Simulation summary

Ta5CdS12 (P3), far pair; HISS; DOS near EF (about ±0.4 eV): 0.260 states/eV per atom
Mg4La2IrRh (Amm2), (010) slab, 6.2 Å thin film; PBEsol; DOS near EF (about ±0.2 eV): 0.668 states/eV per atom
CaCu6O8 (Fm-3m); HSE06 (remark: doubtful: a missing or small moment may come from starting with too little spin, or none); DOS near EF (about ±0.4 eV): 0.349 states/eV per atom
PbTi2O5 (Pmmn), (100) slab, 3.7 Å thin film; HSE12s; E_vac − E_VBM: 7.57 eV
BaRuP (P4/nmm); HSEsol+SOC; theoretical electronic band gap: 0.00 eV
Ru2Si, (010) slab, thickness of about 8 Å, with substitution of the outermost Ru by W; HSE12; work function Φ: 4.65 eV
Fe4Ni5 (I4/mmm), (100) slab, 15.0 Å thin film; PBEsol (remark: doubtful); spin polarization near EF: -68.41 %
CsHSe (R3m), (11-20) surface, 14.0 Å film; PBEsol; E_vac − E_VBM: 4.48 eV
Cs3AgF4 (Immm), (100) surface, 6.0 Å film; WC; theoretical electronic band gap: 1.50 eV
Sc3NO3 (P21/m); r²SCAN; theoretical lowest direct band-gap energy E_dir: 1.621 eV
CaRu2CP (Cmcm), (100) surface, 7.5 Å film; PET-OMat-S (machine-learned potential); γ_surf: 1.55 J m⁻²
CoNiCu3Al5 (P4mm), (110) surface, 6.2 Å film; LDA; largest local spin magnetic moment μ_spin: 0.000 μB